DFT results

[HSE06@PBE] AsGaInP (space group R3m, no. 160): calculated E_gap = 0.74 eV
[DFT (PBEsol)] Mg2N4SiSn (space group I-4, no. 82): bulk modulus B = 152 GPa
[revTPSS] B-Nb2O5 (space group C2/c): calculated width of the largest electronic gap close to EF = 2.603 eV, calculated occupied-unoccupied gap = 2.603 eV; vs measured: Nb2O5 (phase not stated): band gap = 3.4 eV (approximate)
[DFT (PBEsol)] BiSbSe3, Zn substituting for Bi in a sheet, 1 in 7 (remark: doubtful): total spin magnetic moment of the cell = 0.350 Bohr magnetons, largest on-site spin moment = 0.017 Bohr magnetons
[DFT (PBEsol)] Ga2NP(11-20) (space group R3m, no. 160), 5.3 Å thick layer: valence band maximum below the vacuum level = 5.24 eV
[DFT (PBEsol)] TiWO5 (titanium tungsten oxide) (space group Pmn21, no. 31), (100) facet, 9.4 Å thick layer: surface energy σ = 0.78 J/m2
[RPBE] GaSc2AlO6 (gallium scandium aluminum oxide) (space group R3, no. 146) (remark: doubtful: it includes the strain energy of another functional's geometry): E_mix (ref. GaAl3O6 and GaSc3O6, both R3) = 20.86 meV/atom
[DFT (PBE)] PbSnO2 (space group R3m): a = 3.816 Å, lattice constant c = 18.20 Å, density = 7.771 g/cm^3, average nearest-neighbor distance = 2.233 Å, shortest interatomic distance = 2.139 Å
[DFT (PBEsol)] MgCdZn2O4 (magnesium cadmium zinc oxide) (space group Pm, no. 6), neutral O vacancy (site 4 of 4), supercell size: 32 atoms: calculated width of the largest electronic gap close to EF = 1.680 eV, calculated occupied-unoccupied gap = 1.680 eV
[r²SCAN+SOC] PtPdSi2 (space group Pmc21), (010) surface, 6.0 Å film: DOS within ~0.2 eV of EF = 0.469 states/eV per atom
[DFT (PBEsol)] Al4BGaN8Sc2 (space group I-4m2, no. 119) (remark: doubtful: the cell and its end members may not have kept one structure): E_mix (ref. ScGaAl2N4 and ScBAl2N4, both P-42m) = 35.24 meV/atom
[DFT (PBE)] CuAlHf2O6 (copper aluminum hafnium oxide) (space group R3, no. 146): average electron effective mass = 0.50 m_e